DFT results

r²SCANh predicts that Ca8Mg8GeO4(AsO4)7F8 (C2, monoclinic) (remark: the magnetic order is undecided) has a net magnetic moment of 0.02 μB/atom. r²SCAN+rVV10 predicts that Sm3TmO6 (Ia-3, cubic) (remark: 4f moments left out) has a net magnetic moment of 0.00 μB/atom. HSE gives CdBeS2 (Pna21) a net magnetic moment of 0.00 μB/atom. r²SCAN gives Ni6CdSb (Fm-3m, cubic) a net magnetic moment of 0.17 μB/atom. r²SCAN predicts that ScSiO3 (P-31m, trigonal) has a net magnetic moment of 0.00 μB/atom. r²SCAN+rVV10 predicts that wurtzite-stannite Cu2MnSiSe4 has a net magnetic moment of 0.00 μB/atom. HSE gives SrSiO3 (Pm-3m) a net magnetic moment of 0.00 μB/atom. r²SCAN predicts that CoNi2Bi2S2 (C2/m, monoclinic) has a net magnetic moment of 0.00 μB/atom. r²SCAN gives SrFe31 (Fm-3m, cubic) a net magnetic moment of 2.57 μB/atom. r²SCAN predicts that Ti2CrB6 (P6/mmm) (remark: the magnetic order is undecided) has a net magnetic moment of 0.00 μB/atom. HSE predicts that elpasolite Na2LiAlH6 has a net magnetic moment of 0.00 μB/atom. r²SCAN predicts that YbVO3 (Pnma) has a net magnetic moment of 0.20 μB/atom. r²SCAN predicts that NaAlSeS (I212121, orthorhombic) has a net magnetic moment of 0.00 μB/atom. rev-vdW-DF2 predicts that niobium triselenide (Cmcm, orthorhombic) has a net magnetic moment of 0.00 μB/atom. r²SCAN predicts that Ho5Ir3 (P63/mcm) (remark: 4f moments left out) has a net magnetic moment of 0.00 μB/atom. r²SCAN+rVV10 predicts that pilsenite (Bi4Te3) (R-3m) has a net magnetic moment of 0.00 μB/atom. r²SCAN+rVV10 gives HfZr2N4 (Pnma, orthorhombic) a net magnetic moment of 0.00 μB/atom. r²SCAN predicts that ScCo2Ni2InSn2 (P-4m2, tetragonal) (remark: the magnetic order is undecided) has a net magnetic moment of 0.00 μB/atom. r²SCAN+rVV10 predicts that Sc5Se4 (I4/m, tetragonal) (remark: the magnetic order is undecided) has a net magnetic moment of 0.00 μB/atom. r²SCAN gives HfCuAl (Amm2, orthorhombic) a net magnetic moment of 0.29 μB/atom. r²SCAN predicts that Ta4CoBe (I422, tetragonal) has a net magnetic moment of 0.00 μB/atom. r²SCAN predicts that Ta2NbN (P4/nmm) has a net magnetic moment of 0.00 μB/atom. r²SCAN+rVV10 predicts that Ti2AsPo2 (R-3m, rhombohedral) has a net magnetic moment of 0.00 μB/atom. r²SCAN0 predicts that PdGa7Rh8F48 (P-1, triclinic) (remark: the magnetic order is undecided) has a net magnetic moment of 0.02 μB/atom.